optB88-vdW//rev-vdW-DF2 gives CH3C(O)2N* dissociation to CH3C(O)N* + O* at the (111) surface of copper (remark: the same calculation in rev-vdW-DF2 missed its lab check) an energy barrier for the surface reaction from the adsorbed initial state of 0.08 eV.
DD-PBE0 predicts that interstitial hydrogen in amorphous gallium zinc oxide (Ga:Zn = 2:1) (168-atom supercell, sample 6) (remark: a learned potential made the glass; not checked against measurements) has an E_c − E(+1/-1) between the ground-state sites of the two charge states (q = -1: hydride only) of 0.23 eV and an E_CBM − ε(+1/-1), each charge state in its own ground-state site of 0.36 eV.
HSE gives an Ir-on-Si substitution in α-quartz SiO2 (remark: a further charge may be stable) a lowest value of q among the stable charge states of -4 e.
ωB97M(2)//PBE0-D3(BJ) predicts that the gas-phase reaction AsH2(NHMe) → AsH3 + HN=CH2 (remark: not checked against measurements) has a reaction enthalpy at 298 K of 74.9 kJ mol⁻¹.
LDA predicts that wurtzite Al0.75Sc0.25N co-doped with Ca (4.17% of cation sites) and Si (4.17% of cation sites) (relaxed lattice parameters and positions (zero stress), one Al32Sc12Si2Ca2N48 SQS, no configurational averaging) (remark: the same calculation in r2SCAN+rVV10 missed its lab check) has a high-frequency relative permittivity ε_∞ perpendicular to c of 5.23 and an ε_∞,∥ of 5.47.
r2SCAN molecular dynamics gives one impact of a neutral 15 eV Ar atom on fluorinated m-HfO2(-111) slab with F coverage of 18.3 nm⁻² (incident along the normal, aimed at a point 0.1 Å from the middle of the widest gap between the top atoms, on a line that passes 1.73 Å from F 1.0 Å above the top and 1.85 Å from F 0.3 Å above the top, slab at 0 K, depths below the host's highest atom, negative above it) (remark: one trajectory, not a mean) a distance from the projectile to the nearest atom at 1.3 fs of 3.43 Å, a distance from the projectile to the nearest atom at 8.9 fs of 2.89 Å, a distance from the projectile to the nearest atom at 16.6 fs of 2.42 Å, a distance from the projectile to the nearest atom at 24.5 fs of 2.11 Å, a distance from the projectile to the nearest atom at 33.5 fs of 1.89 Å and a distance from the projectile to the nearest atom at 37.7 fs of 1.79 Å.
LAK on r2SCAN geometries predicts that an O atom (bonded to 1 In and 3 Zn; 2.90 Å from the defect) at an O vacancy holding one H (charge +1; as H on metal; the missing O was bonded to 1 In and 3 Zn; nearest metals Zn at 1.9 Å, In at 1.9 Å, Zn at 2.1 Å, Zn at 2.6 Å and Zn at 3.3 Å) in amorphous ternary oxide containing indium and zinc in a mole ratio of 1 to 1 (remark: such values missed their lab check; a learned potential made the glass; the sign means little, as η is near 1) has a ¹⁷O NMR quadrupolar coupling parameter C_Q of -2.09 MHz.
r2SCAN+rVV10 gives an antipolar o-Hf0.5Zr0.5O2 (011) film (Pbca, freestanding, 7 cation layers thick) (indices in the a, b, c = 10.0, 5.2, 5.1 Å setting, Hf/Zr alternating plane by plane, adsorbate-free) (remark: not checked against measurements) a mean QTAIM charge of the cations in cation plane 1 from the surface with the higher vacuum level of 2.58 e, a mean QTAIM charge of the cations in cation plane 2 from the surface with the higher vacuum level of 2.64 e, a mean QTAIM charge of the cations in cation plane 3 from the surface with the higher vacuum level of 2.67 e, a mean QTAIM charge of the cations in cation plane 4 from the surface with the higher vacuum level of 2.67 e, a mean QTAIM charge of the cations in cation plane 5 from the surface with the higher vacuum level of 2.67 e and a mean QTAIM charge of the cations in cation plane 6 from the surface with the higher vacuum level of 2.65 e.
optB88-vdW//rev-vdW-DF2 predicts that scission of surface-bound CHCHCH into surface-bound C2H2 and CH on the Al termination of θ-CuAl2(001) (remark: the same calculation in rev-vdW-DF2 missed its lab check; a much lower path may exist) has an energy barrier for the surface reaction from the adsorbed initial state of 1.61 eV.
ωB97M-V//ωB97X-D3(BJ) predicts that gaseous C2F3⁺ (triplet, cation of: trifluorovinyl radical) (remark: a ground state's spin is unsure) has a ΔE_elec(singlet − triplet) of 0.07 eV.
rev-vdW-DF2 gives W-substituted PtSi(011) (Si-terminated, one Si → W, site depth 5.1 Å) (indices refer to a cell with b < a < c) (remark: this method missed its lab check on pure metals) a substitutional formation energy E_form (W supplied by solid tungsten, Si removed to solid silicon) of 3.57 eV.
r2SCAN ΔSCF gives a Zn atom (neighbours O at 1.98, 1.99, 1.99 and 2.05 Å; nearest metal Zn at 3.00 Å; 2.2 Å from the defect) at an O vacancy (charge +2; the missing O was bonded to 1 In, 1 Ga and 2 Zn; nearest metals Ga at 2.0 Å, Zn at 2.1 Å, Zn at 2.2 Å, In at 2.4 Å and Ga at 3.5 Å) in amorphous form of InGaZnO4 (remark: not checked against measurements; a learned potential made the glass; without the cell's charged background, about 0.2 eV higher per unit of positive charge) a Zn 2p core-level binding energy shift relative to the Zn average in the defect-free film of 0.75 eV.
r2SCAN+rVV10 predicts that the ligand transfer O* + BBr3 → O-BBr2* + Br*, which hands Br to a top Mo atom (originally bonded to 6 O) on bare (010) surface of α-MoO3 (A = 1.29 nm² per surface cell) (remark: the slab may be too thin) has a zero-point vibrational energy correction to the reaction energy, separated reactants to product of 0.03 eV.
scalar-relativistic MP2 gives a pair of neutral Mg and Se atoms in vacuum (lowest state identified, atoms colliding head-on, vs. initial relative kinetic energy) (remark: not checked against measurements) a minimum internuclear distance at a collision energy of 1000 eV of 0.4677 Å and a minimum internuclear distance at a collision energy of 3000 eV of 0.3088 Å.
rev-vdW-DF2 gives the reaction star-C4* → CCC* + C* on Al-terminated γ-TiAl(110) (star-C4: three bare carbon atoms around a fourth) (remark: this method missed its lab check) an energy barrier for the surface reaction from the adsorbed initial state of 1.11 eV.
binary-encounter-Bethe (BEB) theory on Hartree-Fock orbitals with an ωB97M-V threshold predicts that gaseous Nb(O)Me (name: methyloxoniobium) (remark: not checked against measurements; Hartree-Fock's electronic state may differ from DFT's) has a total ionization cross section at an incident electron energy of 50 eV of 9.06 Å², a total ionization cross section at an incident electron energy of 70 eV of 9.50 Å², a total ionization cross section at an incident electron energy of 100 eV of 9.25 Å², a total ionization cross section at an incident electron energy of 200 eV of 7.41 Å², a total ionization cross section at an incident electron energy of 500 eV of 4.40 Å² and a total ionization cross section at an incident electron energy of 1000 eV of 2.68 Å².